Task: estimate the HSE06 result for rhombohedral manganese gallium boride Mn$_2$GaB$_6$ [R$\bar{3}$m, rhombohedral] (using the Al$_2$GaB$_6$ cell parameters).
Answer: net magnetic moment μ 0.91 μB per atom

Task: estimate the optB88-vdW result for rhombohedral BaAgZnIn intermetallic [R3m, rhombohedral].
Answer: mean atomic volume 28.4 Å³/atom

Task: estimate the optB88-vdW result for orthorhombic palladium tin antimonide PdSnSb$_2$ [Cmmm, orthorhombic].
Answer: density of states within about 0.2 eV of the Fermi energy 0.585 states/eV per atom and ⟨v$_F$⟩ 7.577 10⁵ m/s

Task: estimate the PBEsol result for orthorhombic La$_2$Co$_4$Sb$_3$As [Amm2, orthorhombic].
Answer: mean atomic volume 19.0 Å³/atom

Task: estimate the LDA result for cubic Ca$_4$Ni intermetallic [Pm$\bar{3}$m, cubic].
Answer: ΔE$_f$ -0.05 eV per atom

Q: What does r²SCAN give for rhombohedral indium tungsten oxide In$_6$WO$_{12}$ [R$\bar{3}$, rhombohedral] (-3% (0001) biaxial strain)?
A: The relative change in the (0001) interplanar spacing is 2.912 %.

Q: What does HSE06 give for orthorhombic scandium molybdenum nitride ScMoN$_3$ [Ama2, orthorhombic] (+3% (100) biaxial strain)?
A: The lattice constant a is 3.499 Å, the b is 14.71 Å, the lattice parameter c is 5.223 Å, the calculated density is 4.518 g cm⁻³, the ⟨d$_{NN}$⟩ is 1.896 Å and the distance from nitrogen to the closest atom in its first coordination shell is 1.766 Å.

Task: estimate the vdW-DF2 result for WSi2C3 [Imm2] (remark: without LO-TO splitting).
Answer: top zone-centre optical mode 713 cm^-1

Q: What does PET-OMat-S (machine-learned potential) give for orthorhombic Zr$_2$CSi [Pmn2$_1$, orthorhombic] (remark: doubtful: it relaxed to a cell whose proportions differ from the given one's by over 8%)?
A: The compression modulus is 107 GPa.

Task: estimate the r²SCAN result for SrNi2As2 [I4/mmm] (+3% biaxial strain in the (100) plane).
Answer: density of states within about 0.2 eV of the Fermi energy 0.627 states/eV per atom, E$_{strain}$ 13.62 meV atom⁻¹ and average in-plane stress (σ$_{xx}$ + σ$_{yy}$)/2 (tensile > 0) 3.909 GPa

Task: estimate the HSE06 result for SrPtTeO6 [P312] (-4.5% biaxial strain in the (0001) plane).
Answer: computed VBM–CBM gap 4.57 eV

Task: estimate the AM05 result for cubic scandium zinc carbide Sc$_3$ZnC [Pm$\bar{3}$m, cubic].
Answer: density of states within about 0.4 eV of the Fermi energy 0.987 states/eV per atom

Task: estimate the MVS result for orthorhombic NbSb$_2$ (niobium diantimonide) [Immm, orthorhombic].
Answer: density of states within about 0.2 eV of the Fermi energy 0.852 states/eV per atom

Q: What does PBEsol give for rhombohedral palladium nickel chloride PdNiCl$_6$ [R$\bar{3}$, rhombohedral] (remark: not the ground state)?
A: The mean atomic volume is 19.6 Å³/atom.

Task: estimate the SevenNet-0 (machine-learned potential) result for rhombohedral magnesium bismuth hafnium oxide MgBi$_2$HfO$_6$ [R3, rhombohedral] (sheared by +1.5% between the [11$\bar{2}$0] and [0001] axes).
Answer: E$_{strain}$ 0.372 meV atom⁻¹ and tangential stress 0.572 GPa

Q: What does PBEsol give for tetragonal CoCu$_5$ intermetallic [P4/mmm, tetragonal] (+1.5% [001] uniaxial strain) (remark: without LO-TO splitting)?
A: The top zone-centre optical mode is 264 cm^-1.